Computed values

When a surface Zr atom (bonded to 6 O, and to Cl of the adsorbate; 1.6 Å below the adsorbate-free surface's top heavy atom; one of 2 alike) beside the adsorbed product of the step O-H* + TiCl4 → O-TiCl3* + HCl on hydroxylated monoclinic ZrO2 (-111) facet with 4.5 μ-OH groups per nm² (coverage 0.75 per nm²) is calculated with PBEsol ΔSCF on r²SCAN+rVV10 geometries (remark: its lab check passed, but had no case like this; the product may have lower forms; less sure for a transition metal in a compound), the Zr 3d5/2 CLS relative to the substrate component is 0.05 eV.